First-principles data

Cu3Pt (No. 139) | r²SCAN | electron-phonon resistivity at 300 K: 3 μΩ cm [measured: Cu3Pt (Fm-3m): resistivity 1.8 μΩ cm (298 K, disordered, phonon part only)]
MgYCuGa (No. 216) | GGA-PBEsol | electron-phonon resistivity at 300 K: 16 μΩ cm
Ti3In (P4/mmm) | r²SCAN | electron-phonon resistivity at 300 K: 36 μΩ cm
SrAgIn (C2/m) | r²SCAN | electron-phonon resistivity at 300 K: 36 μΩ cm
Y2ScAg (P4mm), on the lattice of Y2ScZn | r²SCAN | electron-phonon resistivity at 300 K: 91 μΩ cm
SrMg5 (No. 216) | r²SCAN | electron-phonon resistivity at 300 K: 15 μΩ cm
V6RhSi (No. 200) | r²SCAN (remark: doubtful) | electron-phonon resistivity at 300 K: 119 μΩ cm
W4TaN5 (No. 187) | GGA-PBEsol | electron-phonon resistivity at 300 K: 45 μΩ cm
VMoSiGe (No. 25) | GGA-PBEsol | electron-phonon resistivity at 300 K: 25 μΩ cm
Pd4Au3Al (No. 139) | GGA-PBEsol | electron-phonon resistivity at 300 K: 6 μΩ cm
SrAgGa3 (No. 107) | r²SCAN | electron-phonon resistivity at 300 K: 16 μΩ cm
CaPtN (No. 123) | GGA-PBEsol | electron-phonon resistivity at 300 K: 4 μΩ cm
HfNb2Ti3N6 (No. 149) | r²SCAN | electron-phonon resistivity at 300 K: 45 μΩ cm
IrCu (No. 166) | r²SCAN (remark: doubtful) | electron-phonon resistivity at 300 K: 13 μΩ cm
Ir (iridium), uniaxial strain ∥ [111]: -2.25% | GGA-PBEsol | electron-phonon resistivity at 300 K: 4 μΩ cm [measured: unstrained Ir (Fm-3m): resistivity 5.3 μΩ cm (293 K)]
Zr2AgCu (No. 99), using the Ti2AgCu cell parameters | r²SCAN | electron-phonon resistivity at 300 K: 12 μΩ cm
La2PSe (No. 166) | r²SCAN | electron-phonon resistivity at 300 K: 21 μΩ cm
HfVInN (No. 164) | GGA-PBEsol | electron-phonon resistivity at 300 K: 49 μΩ cm
TaZn2 (I4/mmm) | r²SCAN | electron-phonon resistivity at 300 K: 10 μΩ cm
L12 ZrPt3 (No. 221) | GGA-PBEsol | electron-phonon resistivity at 300 K: 10 μΩ cm
Ti4IrRh (No. 123) | r²SCAN | electron-phonon resistivity at 300 K: 11 μΩ cm
TiMo2V (No. 216) | GGA-PBEsol | electron-phonon resistivity at 300 K: 13 μΩ cm
MgZrRuRh (F-43m) | r²SCAN | electron-phonon resistivity at 300 K: 10 μΩ cm
Al (aluminum), uniaxial strain ∥ [111]: -3.6% | GGA-PBEsol (remark: doubtful: the cell may not be fully relaxed) | electron-phonon resistivity at 300 K: 2 μΩ cm [measured: unstrained Al (Fm-3m): resistivity 2.8 μΩ cm (bulk)]